Calculated properties

KLi2AuO2 [Imm2] | PBE | volume: 16.0 Å³ per atom